La3RhAu, (110)-oriented slab, with a thickness of about 12 Å, orientation given in the ordered crystal's own axes by hybrid DFT (HSE06) → D(E) averaged from about 0.2 eV below to about 0.2 eV above E_F 0.853 states/eV per atom